The band of the O-H stretch of OH bonded to Si (one mode per cell) at the reacting site before the step O-SiMe3* + HfCl4 → O-HfCl3* + SiMe3Cl (earlier: SiMe3(NMe2) binds at O-H and loses NMe2 as HNMe2) on α-cristobalite SiO2(101) slab bearing 4.9 single silanols (≡Si-OH) per square nanometer of surface (lateral cell size 1.6 nm²) was studied in PBEsol (remark: not checked against measurements; rough, from few k-points), where its total in-plane IR intensity per cell (both components added) equals 250 km/mol.